Simulation summary

Calculations on As1 Fe1 Sb1 (space group P2/m) with r2SCAN yield a cell parameter a of 5.542 Å, a unit-cell parameter b of 3.032 Å, a unit cell dimension c of 6.266 Å, a ρ of 7.973 g/cc, an average nearest-neighbor distance of 2.455 Å and an average nearest-neighbor distance around Sb (CN = 4) of 2.560 Å. Calculations on a copper substitutional on iron (Cu_Fe) in Fe1 Na2 Se2 (space group Ibam) (sublattice concentration 1/6) with HSE06 (remark: not the ground state) yield a calculated maximum gap around the Fermi energy of 1.852 eV, a calculated occupied-unoccupied gap of 1.852 eV, a net magnetic moment of the simulation cell (spin only) of 21 Bohr magnetons and a max. atomic spin moment ms of 3.677 Bohr magnetons. With PBEsol, we obtain for ordered CdSn0.5Ge0.5As2 (space group I-4) a calculated band gap of 0.00 eV. With HSE06, we obtain for the (11-20) surface plane of Ac1 Cs1 S2 (space group R3m) (d_slab = 8.8 Å) an IP of 4.59 eV. Calculations on the (101) surface plane of Ir1 Nb3 Pt2 (space group P4/mmm) (d_slab = 8.2 Å) with PBEsol yield a near-Fermi-level density of states (DOS, window half-width ≈ 0.2 eV) of 0.915 states/eV per atom. With PET-OMat-S+D3(BJ) (machine-learned potential), we obtain for Rb2NiBi2 (space group Cmcm) a G_Hill of 9.74 GPa, a VRH Young's modulus of 23.97 GPa, a highest Gamma-point phonon wavenumber of the calculated cell of 238.0 cm^-1, a Poisson's ratio (Hill) of 0.231, a longitudinal wave speed cL in a polycrystal of 2.087 km/s and a shear sound speed (polycrystalline) of 1.235 km/s. Calculations on ordered Zn0.5Cd0.5Sn3Te4 (space group I4/mmm) with PET-MAD-S 1.6 (machine-learned potential) (remark: doubtful: the cell and its end members may not have kept one structure) yield an enthalpy of mixing ΔH_mix from the P4/mmm end members CdSn3Te4 and ZnSn3Te4 of -0.141 meV per atom. With SCAN+rVV10, we obtain for O5 S1 Ta2 Zn1 (space group P1) (pair arrangement: intermediate) (remark: doubtful: it includes the strain energy of another functional's geometry) a defect–defect interaction energy (negative if attractive) of 0.218 eV.